Computed values

## slab model of the orthorhombic Pbcn HfO<sub>2</sub> (101) surface (free-standing, 7 cation layers), 4.9 x 5.7 x 5.2 Å reference cell for hkl, uncovered surfaces
HSE06 on r²SCAN+rVV10 geometries results
remark: not checked against measurements; the k-mesh can miss a band edge
ionization energy (IE) on the side with the higher vacuum energy: 7.41 eV
ionisation energy I measured to the lower of the slab's two vacuum levels: 7.08 eV
electron affinity E<sub>ea</sub> of the termination with the higher vacuum energy: 2.15 eV
electron affinity relative to the lower of the film's two vacuum levels: 1.83 eV
calculated bandgap energy (counting any surface states): 5.26 eV

## free-standing (001) slab of tetragonal (P42/nmc) Hf<sub>0.5</sub>Zr<sub>0.5</sub>O<sub>2</sub> with 4 cation layers, indexed on a 3.6 × 3.6 × 5.2 Å cell, Hf and Zr in alternate planes, in-plane lattice relaxed, with areas as cut, bare
one-shot HSE06 on r²SCAN+rVV10 orbitals and geometries results
remark: not checked against measurements; the film left that phase as it relaxed, and what it became depends on the search; the k-mesh can miss a band edge
mean ionization potential (IP) of the top and bottom surfaces: 9.26 eV
E<sub>ea</sub> averaged over the two sides: 3.39 eV
calculated bandgap energy (counting any surface states): 5.87 eV